First-principles data

| Formula | System | Method | Remark | Result |
|---|---|---|---|---|
| indium gallium oxide (amorphous, 1 In per 5 Ga) | O atom (bonded to 3 Ga; 3.79 Å from the defect) at an O vacancy (charge +2; the missing O was bonded to 3 Ga; nearest metals Ga at 2.1 Å, Ga at 2.4 Å, Ga at 3.0 Å, Ga at 3.1 Å and Ga at 3.6 Å) | LAK on r2SCAN geometries | such values missed their lab check; a learned potential made the glass; includes a lasting rearrangement of the glass | quadrupole coupling C_Q of ¹⁷O 4.54 MHz |
| amorphous indium gallium zinc oxide with an atomic ratio of In:Ga:Zn = 2:1:2 | O atom (bonded to 2 In and 2 Zn at 2.06 to 2.20 Å), defect-free, melt-quenched sample 5 | r2SCAN with semicore states | such values missed their lab check; a learned potential made the glass | quadrupole coupling C_Q of ¹⁷O 3.16 MHz |
| amorphous Ga-Zn oxide (Ga:Zn = 2:1) | O atom (bonded to 2 Ga and 2 Zn; 2.47 Å from the defect) (the higher in coupling of 2 such) at an O vacancy with one H 2.5 Å away (charge -1; as H on metal; the missing O was bonded to 2 Ga and 2 Zn; the metals nearest to the vacant site are Zn at 1.6 Å, Ga at 2.1 Å, Ga at 2.2 Å, Zn at 2.4 Å and Ga at 3.6 Å) | HSE06 on r2SCAN geometries | such values missed their lab check; a learned potential made the glass; metals trap two of the electrons | quadrupole coupling C_Q of ¹⁷O -2.71 MHz |
| indium zinc oxide (amorphous, 5 In per 1 Zn) | O atom (of a hydroxyl; neighbours Zn at 2.02 Å (which has 4 O), In at 2.19 Å (5 O), In at 2.35 Å (6 O); H at 0.988 Å; 0.99 Å from the defect) at two interstitial H from a split H2 (charge 0; as one H on metal and a hydroxyl; the metals nearest to either H are In at 1.8 Å, Zn at 2.3 Å, In at 2.6 Å, In at 2.8 Å and In at 3.2 Å) | LAK on r2SCAN geometries | such values missed their lab check; a learned potential made the glass | quadrupole coupling C_Q of ¹⁷O -4.60 MHz; field-gradient asymmetry η 0.46 |